Computed values

Bi2Se3S in Cm by HSE06+D3 (remark: doubtful: the result may have an error that comes from the set-up or the analysis) -> mean first-shell distance ⟨R⟩ for the Bi site 2.811 angstrom
BaAu2Bi2 in P21/m by DFT (r2SCAN) -> mean first-shell distance ⟨R⟩ for the Bi site 2.929 angstrom
Mn4Bi3 in C2/m by DFT (PBEsol) -> mean first-shell distance ⟨R⟩ for the Bi site 2.825 angstrom
ScBi3Se4Te2 in Cm by rev-vdW-DF2 -> mean first-shell distance ⟨R⟩ for the Bi site 2.984 angstrom
LiBiS in P21/m by rev-vdW-DF2 -> mean first-shell distance ⟨R⟩ for the Bi site 2.571 angstrom